Compound & Symmetry & Case & Theory & Calculated bandgap energy [eV] & measured \\
\hline
bismuth sulfide & - & isolated sheet, isotropic in-plane strain of -1% & PBEsol & 1.13 & - \\
Pt2 Si3 V1 & Pmc21 & under biaxial strain of +1.2% in the (001) plane & r2SCAN & 0.00 & - \\
CoNiB & Ima2 & -1.6% biaxial strain in the (001) plane & PBEsol & 0.00 & - \\
Ge2 Pb2 Se3 Te3 & Cm & +3% uniaxial strain parallel to [010] & PBE & 0.00 & - \\
bismuth telluroiodide & - & isolated sheet, isotropic in-plane strain of +1.5% & PBEsol+D3 & 1.43 & - \\
cubic zinc sulfide & - & P = 2 GPa & GW (G₀W₀@PBE) & 3.23 & ZnS (β, F-43m) at ambient pressure: band gap = 3.54 eV (300 K) \\
tetragonal perovskite barium titanate & - & under biaxial strain of -2% in the (001) plane & TPSS & 2.13 & unstrained BaTiO3 (perovskite, P4mm): band gap = 3.3 eV (approximate) \\
ordered W0.5Mo0.5Te2 & Pmma & -0.5% uniaxial strain parallel to [001] & r2SCAN & 0.88 & - \\
Ge3 N8 Si2 Zr1 & C2 & - & HSE06@PBE & 3.08 & - \\
ordered Ta0.25Nb0.75P & C2 & - & PBEsol+SOC & 0.00 & - \\
Al2 As3 In2 Sb1 & Pm & - & PBEsol & 0.37 & - \\
Ca2 O6 Ti1 V1 & P4/mmm & - & HSE03 & 0.00 & - \\
B3 zinc oxide & - & +0.8% uniaxial strain parallel to [111] & HSE06@PBE & 2.34 & unstrained ZnO (zinc blende, F-43m): band gap = 3.27 eV \\
Zr2AgC & P63/mmc & -0.5% biaxial strain in the (0001) plane & LDA & 0.00 & - \\
Cs4 Pb1 Se6 Sn1 & Cm & - & HSE06@PBE & 1.88 & - \\
AlGa3AsP3 & R3m & - & GW (G₀W₀@PBEsol) & 1.71 & - \\
Bi2Te3-type In2Te3 & R-3m & on the lattice of Sb2Te3 & revPBE & 0.00 & unstrained In2Te3 (F-43m): band gap = 1.0 eV (298 K) \\
ordered CsBr0.5I0.5 & P4/mmm & - & PBE & 3.65 & - \\
wurtzite aluminum phosphide & P63mc & - & HSE06@PBE & 2.69 & AlP (F-43m): band gap = 2.45 eV (300 K) \\
vanadyl phosphate & C2/m & - & PBEsol & 1.72 & - \\
Nb3 Si8 W1 & Immm & constrained to the Mo3WSi8 lattice & PBE & 0.00 & - \\
1T-tin disulfide & - & under biaxial strain of -1.6% in the (0001) plane & LDA & 1.05 & unstrained SnS2 (berndtite, P-3m1): band gap = 2.1 eV \\
Cd2ZnS2Se & Imm2 & +3% uniaxial strain along [100] & HSE06@PBE & 2.02 & - \\
Cl1 Cu1 Mg1 P1 & Pmm2 & +1.5% uniaxial deformation along [100], cell otherwise fixed & LAK & 0.00 & - \\